{"compound": "attack of HF in water that breaks the Si-Si bond of Si(GeH₃)₂(OH)-SiH₃ (a model cluster for SiGe)", "system": "associative attack at 1 molar etchant, with 3 more water molecules included explicitly", "method": "ωB97M-V/SMD//B3LYP-D4", "remark": "this method missed its lab check", "gas-phase electronic part of the Gibbs energy barrier at 25 °C [kJ/mol]": 84.6, "continuum solvation part of the Gibbs energy barrier at 25 °C [kJ/mol]": -46.0, "zero-point part of the Gibbs energy barrier at 25 °C [kJ/mol]": 4.2, "thermal enthalpy part of the Gibbs energy barrier at 25 °C [kJ/mol]": 0.3, "entropic (-TΔS) part of the Gibbs energy barrier at 25 °C [kJ/mol]": 51.0}
{"compound": "reaction Co(tmeda)Cl* → Co(tmeda)* + Cl* on Al/Co-terminated CoAl(110)", "system": "tmeda: tetramethylethylenediamine", "method": "rev-vdW-DF2", "remark": "the program warned about an electronic state", "Co-Cl distance in the transition state (breaking bond) [Å]": 2.93, "magnitude of the transition state's imaginary frequency (rigid slab) [cm-1]": 41, "net Bader charge on the adsorbate in the transition state [e]": -0.61, "zero-point correction to the forward barrier [eV]": -0.01}
{"compound": "diamond cubic Si", "space_group": "Fd-3m", "system": "Ge on Si's site next to interstitial N, charge -1, atom: Si with 1 N at 1.64 Å, 2 Si at 2.31 to 2.32 Å and 1 Ge at 2.38 Å, 1.6 Å from the defect", "method": "r2SCAN ΔSCF", "remark": "such values missed their lab check; one k-point can split like atoms by about 0.3 eV; the frozen core may make Si's shifts 10 to 20% too large", "core-level Si 2p binding-energy shift (relative to the perfect crystal) [eV]": -0.62, "initial-state part of the Si 2p shift (relative to the perfect crystal) [eV]": -0.82, "final-state (screening) part of the Si 2p shift (relative to the perfect crystal) [eV]": 0.20}
{"compound": "amorphous C₉₆H₅₄ (a-C:H, [H] = 36 at.%)", "system": "one H2 molecule, lowest-energy interstitial site of one cell, centre 2.58 Å from the nearest pristine host atom, shortest nonbonded contact H···H 2.43 Å", "method": "r2SCAN+rVV10", "remark": "not checked against measurements; the glass is a bond-switching model", "solution energy (from the free gas, negative if bound) [eV]": -0.16, "zero-point correction to the solution energy [eV]": 0.05}
{"compound": "pair of neutral Fe and Ga atoms in vacuum", "system": "lowest-energy state found, zero impact parameter, as a function of c.m. collision energy", "method": "scalar-relativistic PBE0", "remark": "not checked against measurements", "distance of closest approach (at 1000 eV) [Å]": 0.535, "distance of closest approach (at 3000 eV) [Å]": 0.3807}
{"compound": "wurtzite-type GaN with zinc substituted on 4.17% and tantalum on 2.08% of the cation sites", "system": "zero stress, single Ga₄₅Zn₂TaN₄₈ SQS, homogeneous polarization switching via the nonpolar h-BN-like phase", "method": "DFT (LDA)", "remark": "the same calculation in r2SCAN+rVV10 missed its lab check; real films switch at far lower fields", "intrinsic coercive field from the path's steepest slope (forward) [MV/cm]": 36.9, "intrinsic coercive field from the path's steepest slope (backward) [MV/cm]": 37.0}
{"compound": "a-HfO₂ (6.7 OH/nm²)", "system": "reaction O-H* + MoO2Br2 → O-MoO2Br* + HBr, simulation cell cross-section 1.19 nm²", "method": "optB88-vdW//r2SCAN+rVV10", "remark": "not checked against measurements; one patch of a glass that a learned potential made", "reaction energy (from the separated reactants to the adsorbed products) [eV]": -1.26, "reaction energy (from the separated reactants to the separated products) [eV]": -0.99, "desorption energy of the gaseous product [eV]": 0.28}
{"compound": "zinc-blende GeSi", "system": "substitutional platinum impurity at the germanium site (PtGe)", "method": "DD-RSH-CAM", "remark": "unreliable, as a larger cell changes the relaxation energy greatly", "mean phonon energy (hole capture at charge -1) [meV]": 34}
{"compound": "La in place of Hf paired with a vacancy of O at the 180° domain wall on (100) in polar orthorhombic (Pca21) Hf0.5Zr0.5O2", "system": "with the tetragonal pattern kept and the polar layers in register, cations ordered in planes that alternate along c, charge +1, defect at (0, 0, 0) and (0.25, -0.25, 0.25) of the non-polar parent's cell, 3-fold O site, one defect per 51 Å² of wall", "method": "HSE06 on r2SCAN+rVV10 geometries", "remark": "not checked against measurements; the defect changes its form as the wall passes; the defect's form is only metastable; uncorrected for its images' field, which can attract the wall", "size of its energy difference between the two domains [eV]": 0.413}
{"compound": "gaseous ZnEt2(OH2)", "system": "name: aquadiethylzinc", "method": "ωB97M-V//ωB97X-D3(BJ)", "remark": "not checked against measurements", "vertical ionization energy [eV]": 8.30, "adiabatic ionization energy [eV]": 7.57}
{"compound": "amorphous SiO2 with 4.1 OH per nm²", "system": "band of the symmetric C-H stretch of CH3 bonded to O (2 modes per cell) at the reacting site after the step O-H* + SiPh(OMe)3 → O-SiPh(OMe)2* + MeOH, 1.5 nm² cell", "method": "DFT-PBEsol", "remark": "not checked against measurements; one small patch, and a learned potential made the glass; the product may have lower forms; rough, from few k-points", "infrared intensity (per cell, summed over both in-plane directions) [km/mol]": 67}
{"compound": "an adlayer of cod on Pt(111)", "system": "1.29 nm² cell, cod: 1,5-cyclooctadiene", "method": "r2SCAN+rVV10//rev-vdW-DF2", "remark": "not checked against measurements; a forced packing, past saturation", "mean adsorption energy per adsorbate (negative if bound) (3.9 per nm²) [eV]": -1.56, "mean adsorption energy per adsorbate (negative if bound) (4.7 per nm²) [eV]": 0.00}